Simulation summary

hybrid DFT (HSE06) predicts that TlSe-type TlInS$_{2}$ has a formation energy of -0.60 eV atom⁻¹.
DFT (r2SCAN) gives orthorhombic ZrMoN$_{2}$ [Pnma] a formation energy of -1.16 eV atom⁻¹.
DFT (r2SCAN) gives cubic Ca$_{3}$Pd$_{4}$Pb$_{13}$ [Pm$\bar{3}$n] a formation energy of -0.35 eV atom⁻¹.
DFT (r2SCAN) predicts that tetragonal Ni$_{13}$Cu$_{2}$Ge$_{5}$ [P4/m] has a formation energy of -0.21 eV atom⁻¹.
DFT (r2SCAN) gives orthorhombic SrAl$_{2}$S$_{4}$ [Cccm] a formation energy of -1.70 eV atom⁻¹.
DFT (r2SCAN) predicts that triclinic Ca$_{7}$MgMn$_{15}$BeP$_{16}$ [P1] has a formation energy of -0.93 eV atom⁻¹.
DFT (r2SCAN) predicts that Ta2N [P-3m1] (no spin) has a formation energy of -0.91 eV atom⁻¹. In experiments on Ta2N (hexagonal L'3, P63/mmc), the formation enthalpy is -64.7 kcal/mol (298 K).
r2SCAN+rVV10 predicts that LiBaGaN2 [P21/c] has a formation energy of -0.71 eV atom⁻¹.
DFT (r2SCAN) predicts that rhombohedral CoAu$_{7}$Bi$_{6}$Sb$_{10}$ [R$\bar{3}$] has a formation energy of -0.01 eV atom⁻¹.
DFT-PBEsol predicts that cubic perovskite BaSnO$_{3}$ has a formation energy of -2.30 eV atom⁻¹.
DFT (r2SCAN) predicts that orthorhombic Ba$_{2}$Sr$_{4}$Y$_{3}$W$_{6}$N$_{18}$ [Immm] has a formation energy of -1.19 eV atom⁻¹.
DFT (r2SCAN) predicts that Zn2PtO4 [Cm] has a formation energy of -1.22 eV atom⁻¹.